The (11-20) facet of lithium niobite (space group P6$_3$/mmc, no. 194) (atoms: as cut) was studied in r2SCAN+rVV10, where its depth of the valence band maximum below the vacuum level in semilocal DFT equals 3.42 eV and its χ (semilocal DFT) equals 1.57 eV. Within HSE06, LiZr2N3 (space group Cmcm) is found to have a calculated smallest direct gap of 1.36 eV and a calculated E$_g$ (with SOC) of 1.35 eV. Within r2SCAN, ZrFe$_5$Si$_3$ (space group P4/mmm, no. 123) is found to have a maximum on-site magnetic moment of 2.57 μ_B, a μ_0M_s of 0.00 T, an absolute DOS spin polarization at E$_F$ of 0.00 % and an energy gain of the FM state over the most stable alternative spin configuration of -6 meV per magnetic atom. Within r2SCAN, LaRh$_6$AlGe$_3$ (space group P-6m2, no. 187) is found to have a theoretical density of 9.64 g/cm³, a ΔE vs. competing phases of 31 meV/atom, a cohesive energy per atom of 5.53 eV/atom and a DOS at E$_F$ of 0.40 per eV per atom. CaMg8Ni4 (space group I4/mmm) was studied in r2SCAN, where its heat of formation equals -0.08 eV/atom. Zr2Se3S3 (space group Pm) was studied in r2SCAN+D4, where its bulk elastic modulus equals 34 GPa. Within r2SCAN+rVV10, ordered AgIn$_{0.5}$Al$_{0.5}$Te$_2$ (space group I-4, no. 82) is found to have a cell volume per atom of 31.8 Å³ per atom. ordered CuBSe$_{1.5}$S$_{0.5}$ (space group C2, no. 5) was studied in r2SCAN, where its bulk elastic modulus equals 103 GPa. ScSn$_3$ (space group Cmcm, no. 63) was studied in r2SCAN, where its ΔE for the lowest-energy site swap of two unlike atoms equals 2.12 eV. Zr2V3Ru (space group P63/mmc) was studied in r2SCAN (remark: the magnetic order is undecided), where its net magnetic moment μ equals 0.00 μB/atom. Sr$_3$GaO (space group Pm-3m, no. 221) was studied in r2SCAN, where its shear modulus μ equals 30 GPa and its Young's modulus (Y) equals 73 GPa. Ti$_4$CuN$_2$ (space group R-3m, no. 166) was studied in r2SCAN (remark: the magnetic order is undecided), where its net magnetic moment μ equals 0.05 μB/atom.